Computed values

triclinic Pd3As (space group P1), Pb substituting for As, 1 in 8 by hybrid DFT (HSE06) → substitution energy 1.03 eV